## monoclinic InAl2GaCo3 (C2/m, No. 12)
r2SCAN meta-GGA results
remark: doubtful
mixing enthalpy with respect to R-3m Co3GaAl3 and R-3m Co3GaIn3: 49.86 meV/atom